Simulation summary

When the reaction Ru(acac)2(CO)2(g) + 6 H2O(g) → Ru(s) + 12 CO(g) + 13 H2(g) (acac: acetylacetonate) is calculated with CCSD(T) with measured sublimation enthalpies, the reaction enthalpy at 298 K is 12.43 eV.

We ran ωB97M(2) with measured sublimation enthalpies on the reaction 2 MoO2Br2(g) + SiH(CH3)3(g) → Mo(s) + MoOBr2(g) + SiBr2(g) + 3 CO(g) + 5 H2(g) (remark: the same calculation in ωB97M-V missed its lab check) and found that its reaction enthalpy at 298 K is 7.22 eV.

We ran ωB97M-V with measured sublimation enthalpies on the reaction RhH(PF3)4(g) + 2 H2O2(g) → Rh(s) + 4 POF3(g) + 5/2 H2(g) (remark: this method missed its lab check) and found that its reaction enthalpy at 298 K is -7.30 eV.

When the reaction Ir(EtCp)(CO)2(g) + 1/2 H2O2(g) → Ir(s) + cyclo[C(CHCH3)CHCHCHCH](g) + 2 CO(g) + H2O(g) is calculated with CCSD(T) with measured sublimation enthalpies, the reaction enthalpy at 298 K is 0.27 eV.

We ran ωB97M(2) with measured sublimation enthalpies and rev-vdW-DF2's formation energy of the solid on the reaction Co(acac)3(g) + 2 SiH4(g) → CoSi2(s) + 6 C2H4(g) + 3 CO2(g) + 5/2 H2(g) (acac: acetylacetonate) (remark: the same calculation in ωB97M-V missed its lab check) and found that its reaction enthalpy at 298 K is 2.05 eV.